Within r2SCAN+rVV10//rev-vdW-DF2, the reaction Ru(dmbd)(CO)3* → Ru(dmbd)(CO)2* + CO* on Ru(0001) precovered with 7.5 CO per nm² (1.59 nm² cell, dmbd: 2,3-dimethylbutadiene) (remark: the same calculation in rev-vdW-DF2 missed its lab check on clean surfaces' barriers) is found to have a forward barrier Ea,fwd, referenced to the adsorbed reactant of 0.21 eV, an ETS − E(gas-phase reactant) of -3.72 eV and a ΔETS relative to the clean surface (gas-phase reference for both) of 0.50 eV. Within rev-vdW-DF2, the reaction Ir(C2H4)2(Cp)* → Ir(C2H4)(Cp)* + C2H4* on Ir(111) precovered with 3.7 NH per nm² (1.61 nm² cell) (remark: this method missed its lab check on clean surfaces' barriers; the layer has a lower arrangement that the search missed; the search may have missed a lower arrangement of the layer; a lower path, on which other bonds change too, may exist; DFT didn't follow the whole path) is found to have a forward barrier Ea,fwd, referenced to the adsorbed reactant of 1.89 eV and an ETS − E(gas-phase reactant) of 0.95 eV. the reaction Rh(acac)(cod)* → Rh(CH3C(O)CHC(CH2)O)(cod)* + H* on Rh(211) precovered with 7.9 O per nm² (1.78 nm² cell, acac: acetylacetonate, cod: 1,5-cyclooctadiene) was studied in rev-vdW-DF2 (remark: this method missed its lab check on clean surfaces' barriers; the surface itself rearranges), where its forward barrier Ea,fwd, referenced to the adsorbed reactant equals 1.40 eV. Within RPBE//rev-vdW-DF2, the reaction Cu(CH3)* → Cu* + CH3* on Al/Cu-terminated θ-CuAl2(101) is found to have a forward barrier Ea,fwd, referenced to the adsorbed reactant of 0.00 eV.